{"compound": "monoclinic hafnium(IV) oxide", "space_group": "P21/c, monoclinic", "system": "Mn at the Hf position, total magnetization (μB): 5 for q = +2, 4 for q = +1", "method": "DD-r2SCAN", "remark": "the spin is unsure; from an extrapolated curve; such values missed their lab check", "relaxation energy (charge +2, from the geometry of charge +1) [eV]": 1.10, "Huang Rhys factor (charge +2, from the geometry of charge +1)": 35}